RPBE//r²SCAN+rVV10 run on otherwise H-passivated Si(001)-2×1 surface with rebonded SB steps, reaction PH3(g) → PH2* + H* (dissociative adsorption) at two neighbouring rebonded atoms at a step's foot (bare Si and bare Si), lateral cell area of 4.73 nm² (remark: not checked against measurements) finished: E_ads before reaction (negative = bound) = -0.63 eV, energy of reaction, from isolated reactants to product = -2.18 eV